ordered Ga0.25In0.75As0.5P0.25Sb0.25 [Cm] / LDA (remark: without LO-TO splitting) / highest zone-center phonon frequency 306 cm⁻¹